Computed values

Q: What does EV93 give for C5FeS5 in C2/c?
A: The hole mass (harmonic mean over directions) is 2.349 m_e.